DFT results

Formula	Space group	Functional	Result
La5Si2Sb2	Cmce	r2SCAN+rVV10	mean Bader basin volume (La) 25.2 Å³; mean Bader basin volume (Si) 31.2 Å³; mean Bader basin volume (Sb) 41.8 Å³
Ni2Ti13	P-1	r2SCAN	volume 16 Å³ per atom
NiAs-type FeSb	-	r2SCAN	largest spin moment within a sphere 2.51 μB; best other order less best altermagnet -237 meV per magnetic atom
MnBiGeO5	C2/c	r2SCAN+U	log moment slope with log volume 0.17; hydrostatic bulk modulus 106 GPa
Mg5NiPt6	Immm	r2SCAN	shear modulus 65.7 GPa; Young's modulus 172 GPa; Poisson ratio 0.31; density 12.5 g/cm³; hydrostatic bulk modulus 149 GPa; universal anisotropy index 1.2
V12WSi3	Pmmm	r2SCAN	plasma frequency 2.02 eV; rms Fermi velocity 1.48 ×10⁵ m/s; resistivity times mean free path 19.3 ×10⁻¹⁶ Ω m²; lowest plasma frequency 1.98 eV; highest plasma frequency 2.05 eV; resistivity times mean free path along best axis 18.5 ×10⁻¹⁶ Ω m²
garnet-type In2Sr3Ge3O12	-	r2SCAN	elastic constant (C11) 224 GPa; elastic constant (C12) 77.1 GPa; elastic constant (C44) 54.3 GPa
RuMnNb2	P4/mmm	r2SCAN	reflectance (450 nm) 59 %; reflectance (550 nm) 61 %; reflectance (633 nm) 56 %; reflectance (650 nm) 56 %
Y4Ru7Ge6	Im-3m	r2SCAN	absorption of a small sphere in water (400 to 700 nm) 12 μm²/μm³; absorption of a small sphere in water (700 to 1350 nm) 4.4 μm²/μm³
In5Ag6Ca3	Immm	r2SCAN	permittivity at 633 nm (ε1) -9.6; permittivity at 633 nm (ε2) 15
Tl2B12H12	Fm-3	r2SCAN	electron density of states mass 2.1 m_e; effective density of conduction states at 300 K 7.6e+19 per cm³; distance to the next conduction band 0.13 eV; hole mass 1.1 m_e; hole density of states mass 1.0 m_e; effective density of valence states at 300 K 2.6e+19 per cm³
Bi4CuNiLa2	P-4m2	r2SCAN+rVV10	colour CIELAB (L*) 76; colour CIELAB (a*) -3; colour CIELAB (b*) 4; colour CIELAB (C*) 5